DFT-r2SCAN gives K₆Mg₂O₅ (C2/m, No. 12) a shortest Mg–O distance of 1.89 Å and a shortest K–O distance of 2.58 Å.